DFT results

tetragonal MgO in P4₂/mnm, lattice parameters set to ZnO values by hybrid DFT (HSE06) → theoretical smallest direct gap 5.315 eV [measured: unstrained MgO (Fm-3m): band gap 7.67 eV (ground-state structure, not zinc-blende; at Γ)]
Fe3CoB4 in Imm2, -0.5% uniaxial strain along [100] by revPBE → density of states within about 0.2 eV of the Fermi level 0.522 states/eV per atom, spin polarisation near the Fermi level -57.59 %, largest spin moment on one atom 1.699 μB
monoclinic SnGeSe₄ in C2 by DFT (r2SCAN) (remark: doubtful: it includes the strain energy of another functional's geometry) → energy of formation -0.3 eV per atom
tetragonal BiMgK in P4/nmm by SevenNet-0 (machine-learned potential) → lowest optical phonon at the zone centre (negative if imaginary) 50.26 cm⁻¹
cubic Fe₄NaSb₁₂ in Im3̄, (001) plane strained biaxially by +3% by DFT (PBE) → density of states within about 0.4 eV of the Fermi level 0.659 states/eV per atom, spin polarisation near the Fermi level -67.02 %, largest spin moment on one atom 0.893 μB, energy relative to the unstrained cell 22.11 meV/atom, mean in-plane stress, positive in tension 4.849 GPa [measured: unstrained Fe4NaSb12 (filled skutterudite, Im-3): ordered moment 0.6 μB (powder, for Fe, 2 K, neutron diffraction)]
rhombohedral AlGaSc₂O₆ in R3 by DFT (PBEsol) → hole mass (harmonic mean over directions) 1.586 m_e
rhombohedral Mg₂GeSiO₆ in R3, R3 configuration, 12% heteroatomic pairs by DFT (PBE) → hole mass (harmonic mean over directions) 2.337 m_e, energy relative to the R3 order with 25% unlike pairs 113.9 meV/atom
GeBiSbTe₄, ultrathin sheet by hybrid DFT (HSE06) (remark: doubtful) → ionization potential 5.5 eV
orthorhombic CoBaSO in Cmcm, under uniaxial strain of +1.5% in the [010] direction by WC → net moment 0.7 μB per atom
hexagonal CdCaGe in P6̄2m, lattice parameters set to CaCdSn values by AM05 → density of states within about 0.2 eV of the Fermi level 0.158 states/eV per atom
orthorhombic Ni₄Pt₂FeMn in Pmmm by DFT-LDA → volume 12 Å³ per atom
hexagonal Ca₃SeTe₂ in P6̄m2 by PET-OMat-S (machine-learned potential) → volume 31 Å³ per atom
CdI2-type FeI₂ by rev-vdW-DF2 → volume 30 Å³ per atom
Sn5SbAs6 in Cm by DFT (PBE) → shortest distance from Sb to its first shell of neighbours 2.690 Å, longest distance from Sb to its first shell of neighbours 2.797 Å
Ga3AlN4 in R-3m by DFT (PBE) → mean electron mass 0.26 electron masses
tetragonal TiPbO₃ in P4mm by DFT (PBEsol) → bulk modulus 81 GPa [measured: bulk modulus 88 GPa (tetragonal perovskite, single crystal, Brillouin light scattering)]